Simulation summary

Q: What does r2SCAN-D4/SMD//B3LYP-D4 give for the aqueous reaction H2O2 + SiH2(SiH3)2 → H2O + SiH(OH)(SiH3)2 (undissociated molecules at 1 mol/L in pure water, no explicit solvent) (remark: checked against only a few measurements)?
A: The Gibbs free energy of reaction at 25 °C is -395.1 kJ/mol.

Task: estimate the RPBE on rescaled r2SCAN geometries result for a freestanding 1.05 nm (110) film of RuAl (ruthenium monoaluminide) in #221 (5 atomic layers, with 7.9 O atoms/nm² adsorbed in an ordered layer on the top face) (remark: functionals differ widely on its moments).
Answer: max. site magnetic moment 0.00 Bohr magnetons

Task: estimate the HSE06 (partly with r2SCAN force constants) + T-matrix and Boltzmann transport result for substitutional Nb on the Hf site (NbHf) in monoclinic hafnium dioxide in #14 (charge +1, no free-carrier scattering, 1e20 defects/cm³, averaged over directions) (remark: the same calculation in r2SCAN missed its lab check on dopants that give free carriers; the defect's scattering is probably a little low; the host's anharmonic force constants fit less well than usual).
Answer: lattice thermal conductivity κ$_L$ at 200 K 19.9 W/(m·K), lattice thermal conductivity κ$_L$ at 400 K 9.19 W/(m·K) and lattice thermal conductivity κ$_L$ at 600 K 6.19 W/(m·K)

Task: estimate the r2SCAN result for an O atom (bonded to 2 In and 1 Zn; 3.53 Å from the defect) at an O vacancy (charge +2; the missing O was bonded to 2 In and 1 Zn; nearest metals Zn at 2.0 Å, In at 2.4 Å, In at 2.6 Å, In at 3.1 Å and Zn at 3.1 Å) in non-crystalline In–Ga–Zn oxide with [In]:[Ga]:[Zn] = 4:2:3 (remark: not checked against measurements; a learned potential made the glass; without the cell's charged background, about 0.2 eV higher per unit of positive charge; with the core hole its sign may differ).
Answer: initial-state O 1s core-level binding energy shift relative to the O average in the defect-free film 0.21 eV and O 1s BE shift (initial state only, same atom, defective minus pristine) 0.06 eV

Q: What does B2GP-PLYP-D3(BJ)//ωB97X-D3(BJ) give for AsBr(g) + e⁻ → As(g) + Br⁻(g) (remark: not checked against measurements)?
A: The thermodynamic threshold energy at 0 K is -0.64 eV.

Task: estimate the RPBE//rev-vdW-DF2 result for the reaction Ta(HN(CH3)2)N* → TaN* + HN(CH3)2* on N-terminated ε-TaN(10-11) (remark: this method puts whole depositions too far uphill).
Answer: energy change of the surface reaction, each species adsorbed on its own -0.11 eV

Q: What does HSE06 give for an O vacancy with one H inside, in amorphous InZnO (cation ratio In:Zn = 1:3) (mean over sites) (remark: a learned potential made the glass; not checked against measurements)?
A: The reaction energy per H atom for vacancy filling by H$_2$ gas (negative if favourable), vacancy charge 0 empty and +1 filled, E$_F$ at the conduction band minimum is -0.62 eV and the reaction energy per H atom for vacancy filling by H$_2$ gas (negative if favourable), vacancy charge +2 empty and +1 filled, E$_F$ at the conduction band minimum is -0.33 eV.

Q: What does r2SCAN+rVV10 give for the band of the antisymmetric Hf-Cl stretch of Cl bonded to Hf (2 modes per cell) at the reacting site after the step Ge-H* + HfCl4 → Ge-HfCl3* + HCl on (2×1)-reconstructed Ge(100) surface with each dimer atom capped by a single H (1.3 nm² cell) (remark: the product may have lower forms)?
A: The harmonic band position averaged over modes with intensities as weights is 395 cm-1 and the harmonic wavenumber after deuteration (H → D) is 395 cm-1.

Q: What does rev-vdW-DF2//r2SCAN+rVV10 give for the reaction C5H5* → C5H4* + H* (ligand's decomposition on a metal; following CpH → C5H5* + H) on bare Ir(111) (1.02 nm² cell)?
A: The barrier height is 1.20 eV and the reverse barrier is 0.37 eV.

Task: estimate the rev-vdW-DF2 result for adsorbed CF$_3$CCHC(CF$_2$)O on Al-terminated θ-CuAl$_2$(001).
Answer: adsorbate net charge from Bader charge analysis -3.28 e, ΔWF on adsorption, 1.83 nm² per adsorbate 0.41 eV and highest-frequency harmonic mode of the adsorbate 3000 cm-1

Q: What does r2SCAN+rVV10 give for Co_5 cluster on graphene (lowest flat-lying form)?
A: The shortest intracluster Co–Co distance is 2.33 angstrom, the distance to the nearest surface C atom is 2.02 angstrom, the Q$_{Bader}$ of the cluster is 1.29 e, the Hirshfeld-partitioned net spin moment on the supported cluster is 10.1 Bohr magnetons and the cluster/support interaction energy with the isolated cluster kept at its adsorbed geometry (positive for attraction) is 0.97 eV.

Q: What does r2SCAN + a Boltzmann size-effect model give for Ti$_2$AlC MAX phase in #194 ((0001) top surface, current along [11-20], single crystal with fully diffuse surfaces) (remark: not checked against measurements; its bulk resistivity comes from a calculation that missed its lab check)?
A: The film resistivity ρ at t = 5 nm, T = 295 K is 11.7 μΩ·cm, the film resistivity ρ at t = 10 nm, T = 295 K is 10.0 μΩ·cm and the film resistivity ρ at t = 20 nm, T = 295 K is 9.14 μΩ·cm.

Q: What does r2SCAN+rVV10 give for an O atom (in C6H15O3Si; bonded to C and Si; one of 2 alike) of reacted Si(OEt)4 (split into C6H15O3Si (on O) and C2H5O (on Si)) on dried amorphous SiO2, with strained, exposed Si and 1.4 free OH per nm² (coverage 0.69 per nm²) (remark: one small patch, and a learned potential made the glass; the surface is metastable, as it has a lower form; other products may be lower)?
A: The oxygen–carbon bond length is 1.43 angstrom, the oxygen–silicon bond length is 1.63 angstrom and the z coordinate relative to the highest non-hydrogen atom of the slab without adsorbate is 1.4 angstrom.

Task: estimate the PBE0-D3(BJ) on r2SCAN+rVV10 geometries result for the reaction Si-F + HBr → Si-Br + HF of one molecule with one Si-F bond in FSG (SiOF) with 7 at.% F (modeled as Si$_{36}$F$_8$O$_{68}$) (at one 1.58 Å bond picked as typical, with the attacked Si bonded to F at 1.58, O at 1.60, O at 1.62 and O at 1.62 Å, and the leaving F to 1 Si) (remark: the same calculation in r2SCAN+rVV10 missed its lab check on reaction energies; the glass is a bond-switching model).
Answer: ΔE$_r$ (free gas + empty glass → reacted glass + free gaseous byproduct, < 0 if favorable) 0.68 eV

Task: estimate the harmonic transition-state theory on RPBE//rev-vdW-DF2 result for the reaction SiCH3* → CH3* + Si* on Ru/Si-terminated CsCl-type RuSi(110).
Answer: base-10 logarithm of the forward reaction rate constant in s⁻¹ at 200 °C -5.7, base-10 logarithm of the forward reaction rate constant in s⁻¹ at 300 °C -2.6, base-10 logarithm of the forward reaction rate constant in s⁻¹ at 400 °C -0.4 and log10 of the reverse reaction rate per site in s⁻¹ at unit coverages and 300 °C 7.9

Q: What does r2SCAN+rVV10 give for a C atom (in C6H18HfN3; bonded to 3 H and N; one of 6 alike) of the adsorbed product of the step O-H* + Hf(NMe2)4 → O-Hf(NMe2)3* + HNMe2 on GaAs(110) surface with every topmost Ga capped by one OH and every topmost As by one H (coverage 0.74 per nm²) (remark: the surface is metastable, as it has a lower form; the product may have lower forms)?
A: The carbon–hydrogen bond length is 1.10 angstrom, the carbon–nitrogen bond length is 1.45 angstrom and the z coordinate relative to the highest non-hydrogen atom of the slab without adsorbate is 2.6 angstrom.

Q: What does ωB97M-V/SMD//B3LYP-D4 with no outer waters give for the aqueous conversion of [ZnCl2(H2O)2] (tetrahedral, singlet) to [ZnCl2(H2O)4] (octahedral, singlet) (balanced by liquid water) (remark: not checked against measurements)?
A: The standard free energy change ΔG° at 25 °C is 21.3 kJ/mol.

Task: estimate the r2SCAN+rVV10 result for Ga dopant on the Zr site at the 180° (010) domain wall in orthorhombic Pca2_1 ZrO$_2$ (with the tetragonal pattern reversed and the polar layers in register, which is locally Pbca, charge -1, defect at (0, 0, 0) of the non-polar parent's cell, one defect per 54 Å² of wall, wall moving with oxygen crossing the cation plane) (remark: not checked against measurements).
Answer: clean-wall barrier for an equal wall area 0.656 eV

Q: What does HSE06 on r2SCAN+rVV10 geometries give for rutile TiO2 with 1 Ga for Ti and 1 Ta for Ti in 8 formula units (lowest arrangement found, stress-free, space group Cm) (remark: not checked against measurements)?
A: The calculated E$_{gap}$ is 3.6 eV.

Task: estimate the LDA result for wurtzite-structure GaN containing 8.33 at.% strontium and 8.33 at.% silicon relative to total cations (stress-free, one quasi-random Ga40Sr4Si4N48 cell) (remark: not checked against measurements).
Answer: static relative permittivity ε$_r$ normal to c at constant strain 10.69 and κ$_{33}$ (static, fixed strain) 12.44

Q: What does detailed balance with unit sticking on r2SCAN+rVV10//rev-vdW-DF2 give for SiH$_3$I adsorbate on NbSi$_2$(10$\bar{1}$2), Si-terminated (remark: the same calculation in rev-vdW-DF2 missed its lab check on binding energies; some starts fell apart, so it may be short-lived)?
A: The log10(k$_d$/s⁻¹) for desorption at 200 °C is 10.6, the log10(k$_d$/s⁻¹) for desorption at 300 °C is 11.4 and the log10(k$_d$/s⁻¹) for desorption at 400 °C is 11.9.

Task: estimate the vdW-DF2 result for CH2 adsorbed on bare Cu(111) (coverage 1.14 per nm², intact) (remark: the same calculation in r2SCAN+rVV10 missed its lab check).
Answer: ΔE$_{ads}$ (negative means binding) -2.64 eV

Q: What does r2SCAN+rVV10//rev-vdW-DF2 give for HF adsorbed on Mo(110) (remark: the same calculation in rev-vdW-DF2 missed its lab check)?
A: The binding energy to the surface (negative if bound) is -0.41 eV.

Task: estimate the ωB97X-D3(BJ) result for gaseous Si(OH)2(OEt)2 (name: diethoxydihydroxysilane).
Answer: Hirshfeld charge on Si 0.55 e, Hirshfeld (stockholder) charge on each hydroxo group -0.14 e and Hirshfeld charge on each ethoxo ligand -0.13 e